We ran r²SCAN+rVV10 on the band of the antisymmetric Si-N stretch of NH bonded to two Si (the lower in wavenumber of 2 such; one mode per cell) at the reacting site after the step N-H* + Si(nPr)Cl3 → N-Si(nPr)Cl2* + HCl on β-Si3N4(0001) with 6.0 NH2 and 6.0 NH per nm² (1.5 nm² cell) (remark: the product may have lower forms; less sure, as it couples to atoms that were held) and found that its assigned motion's contribution to the vibrational band is 77 %.
When the band of the Sn-O stretch of OH bonded to Hf and Sn (one mode per cell) at the reacting site after the step Sn-O-H* + HfCl4 → Sn-O-HfCl3* + HCl (earlier: SnCl4 binds at O-H and loses Cl as HCl, then H2O replaces the grafted group's Cl with OH, releasing HCl (three times)) on (101) surface of α-cristobalite SiO2 with 4.9 Q³ silanols/nm² (A_cell = 1.6 nm²) is calculated with r²SCAN+rVV10 (remark: the product may have lower forms; less sure, as it couples to atoms that were held), the assigned motion's contribution to the vibrational band is 34 %.